Calculated properties

## a-HfO₂ with a surface OH coverage of 6.7 per nm², reaction O-H* + HfCl4 → O-HfCl3* + HCl at a full inhibitor layer of butyl(dimethylamino)dimethylsilane (bound by SiMe2(nBu)(NMe2) + H* → SiC6H15* + C2H7N; 2.5 per nm²), less one molecule per cell,, A = 1.19 nm² per cell
r2SCAN+rVV10 results
remark: one patch of a glass that a learned potential made
length of the reacting H–Cl bond in the transition-state structure: 1.34 angstrom
length of the reacting Hf–O bond in the transition-state structure: 1.92 angstrom
length of the reacting O–H bond in the transition-state structure: 1.72 angstrom
length of the reacting Hf–Cl bond in the transition-state structure: 2.87 angstrom